Task: estimate the PET-OMat-S (machine-learned potential) result for CaYPt2 in P4/mmm (-1.5% uniaxial strain along [001]) (remark: without LO-TO splitting).
Answer: highest optical phonon frequency at Γ 229 1/cm

Task: estimate the r2SCAN meta-GGA result for monoclinic Cd$_3$PbS$_4$ in #8 (biaxially strained by +2% in the (100) plane).
Answer: average volume per atom 26.7 Å³/atom

Task: estimate the r2SCAN meta-GGA result for cubic HgBa$_2$Ge in #225 (using the Sr$_2$HgGe cell parameters).
Answer: average nearest-neighbor distance ⟨d$_{NN}$⟩ 3.382 Å and average Ba-site bond length (8 nearest neighbors) 3.382 Å

Task: estimate the AM05 result for PtTe3 in P4/mmm (remark: doubtful).
Answer: mean Fermi velocity ⟨v$_F$⟩ 9.657 10⁵ m/s